Calculated properties

HSE06 run on Fe3Co4NiB4 [Cmm2], point defect Mn_Fe (next to 4 B, 8 Co, 1 Fe and 2 Ni), 1/9 substitution finished: electronic DOS in a window of about ±0.4 eV centered on the Fermi energy = 0.218 states/eV per atom, spin polarisation in the vicinity of the Fermi level = -1.92 %, total magnetic moment per cell = 43.09 μ_B, largest atomic spin magnetic moment = 3.409 μ_B
PBEsol run on ZrGe2 [P21/m] finished: electronic DOS in a window of about ±0.4 eV centered on the Fermi energy = 0.295 states/eV per atom, shear modulus (VRH average) = 79.38 GPa, Young's modulus (Voigt–Reuss–Hill average) = 195.2 GPa, Poisson's ratio νH in the Hill approximation = 0.229, longitudinal wave velocity of the polycrystalline aggregate = 5.536 km/s, speed of sound (shear waves, polycrystal) = 3.281 km/s
HISS run on TaW2Mo8 [C2/m] finished: electronic DOS in a window of about ±0.4 eV centered on the Fermi energy = 0.346 states/eV per atom
vdW-DF2 run on CoAl6Ge2 [P31m], neutral Al-on-Ge antisite, 27-atom cell finished: electronic DOS in a window of about ±0.4 eV centered on the Fermi energy = 0.265 states/eV per atom
SCAN+rVV10 run on Mo3Si5C8 [R3m], point defect P_Si (site 4 of 5), P doping level: 5% finished: electronic DOS in a window of about ±0.4 eV centered on the Fermi energy = 0.355 states/eV per atom
HSE06 run on ScTiPd6 [P4/mmm], neutral Pd-on-Ti antisite, 32-atom cell (remark: doubtful) finished: electronic DOS in a window of about ±0.4 eV centered on the Fermi energy = 0.484 states/eV per atom
r²SCAN run on PtAg3 [P-6m2] finished: electronic DOS in a window of about ±0.4 eV centered on the Fermi energy = 0.314 states/eV per atom
r²SCAN run on Ti3Ir2Ge3 [P-62m], point defect Ga_Ge, 1/9 substitution finished: electronic DOS in a window of about ±0.4 eV centered on the Fermi energy = 0.594 states/eV per atom